Compound & Symmetry & System & Functional & Remark & Isotropic ²⁷Al hyperfine coupling a [MHz] & Axial ²⁷Al hyperfine coupling b (A∥ = a + 2b) [MHz] \\
\hline
θ-Al2O3 & C2/m & Hf on Al's site next to interstitial H, charge +1, spin 1/2, on the Al site with 6 O at a mean 1.93 Å, about Cs symmetry, nucleus: Al with 6 O at 1.82 to 2.02 Å, 4.09 Å from the atom with the most spin, mean of 2 alike & HSE06 & this charge is never the stable one; the isotropic part lacks core polarization & 43.9 & 1.86 \\
wurtzite AlN & P63mc & Ga on Al's site next to a vacancy of N, charge -2, spin 1/2, about Cs symmetry, nucleus: Al with 3 N at 1.94 to 1.96 Å, 2.71 Å from the atom with the most spin, mean of 2 alike & PBEsol on HSE06 geometries & the isotropic part lacks core polarization & 331 & 17.3 \\